{"compound": "CaSnSe2", "space_group": "P4/mmm", "method": "r2SCAN+rVV10", "heat of formation [eV/atom]": -1.38}
{"compound": "ScZr5N6", "space_group": "C2/m", "method": "the RPA on the bulk modulus (on r2SCAN's orbitals)", "bulk modulus in the random-phase approximation [GPa]": 259}
{"compound": "Bi3SbS6", "space_group": "P2_1/m", "method": "HSE06 hybrid DFT", "theoretical band gap [eV]": 2.06}
{"compound": "Cs2RuO4", "space_group": "Pnma", "system": "(102) surface", "method": "r2SCAN meta-GGA", "specific surface energy [J/m^2]": 0.22}
{"compound": "rock-salt scandium monoselenide", "method": "r2SCAN+rVV10", "volumetric mass density [g/cm³]": 5.11, "cohesive energy [eV/atom]": 5.29, "total DOS at the Fermi energy [per eV per atom]": 0.585}
{"compound": "CaAg2O4", "space_group": "I41/a", "system": "(110) surface", "method": "r2SCAN meta-GGA", "specific surface energy [J/m^2]": 1.35}
{"compound": "Pb5Bi2S8", "space_group": "Cmcm", "method": "r2SCAN+rVV10", "mean atomic volume [Å3/atom]": 26.1}
{"compound": "Fe4Si", "space_group": "I4/m", "method": "r2SCAN meta-GGA", "maximum atomic magnetic moment μ_max [μ_B]": 2.62, "saturation magnetic polarisation Js [T]": 2.01, "Fermi-level spin polarization magnitude [%]": 26, "energetic preference for ferromagnetism over the lowest-lying alternative ordering [meV per magnetic atom]": 154}